First-principles data

With r2SCAN on HSE06 geometries, we obtain for a Ga–Mg defect pair (Ga_Si–Mg_Si) in 4H-SiC (P63mc) (4H polytype, charge -1, spin 1, on the hexagonal site of Si and the quasi-cubic site of Si, about C1 symmetry, nucleus: C with 3 Si at 1.85 to 1.87 Å and 1 Mg at 2.16 Å, 3.53 Å from the atom with the most spin) (remark: the ground state is unsure; in a test radical the isotropic part was over 25% off the all-electron value) an isotropic ¹³C hyperfine coupling constant of 34.7 MHz and a b(¹³C) (where A∥ = a + 2b) of 22.7 MHz.
With r2SCAN on HSE06 geometries, we obtain for a substitutional Mn dopant in C (Fd-3m) (charge 0, spin 1/2, about D2d symmetry, nucleus: C with 4 C at 1.51 to 1.55 Å, 2.56 Å from the atom with the most spin, mean of 8 alike) (remark: in a test radical the isotropic part was over 25% off the all-electron value) an isotropic ¹³C hyperfine coupling constant of 4.76 MHz and a b(¹³C) (where A∥ = a + 2b) of 1.40 MHz.